DFT results

According to r2SCAN on HSE06 geometries, Y incorporated on the Zr sublattice complexed with Y incorporated on the Zr sublattice in ordered Hf0.5Zr0.5O2 (Pc) (polar orthorhombic phase, Hf and Zr in alternate (001) planes, charge -1, spin 1/2, about C1 symmetry, nucleus: Hf with 7 O at 2.05 to 2.21 Å, 2.17 Å from the atom with the most spin) (remark: this charge is never the stable one; the isotropic part lacks core polarization) has an A_iso(¹⁷⁷Hf) of -18.5 MHz and a dipolar ¹⁷⁷Hf hyperfine coupling constant T (A∥ = a_iso + 2T) of 0.56 MHz.
At the r2SCAN on HSE06 geometries level, La incorporated on the Hf sublattice in ferroelectric orthorhombic HfO2 (charge 0, spin 1/2, about C1 symmetry, nucleus: Hf with 7 O at 2.03 to 2.27 Å, 4.01 Å from the atom with the most spin) (remark: a lower, rearranged state exists; the electron may be partly the host's own; the isotropic part lacks core polarization) shows an A_iso(¹⁷⁷Hf) of 10.0 MHz and a dipolar ¹⁷⁷Hf hyperfine coupling constant T (A∥ = a_iso + 2T) of 5.01 MHz.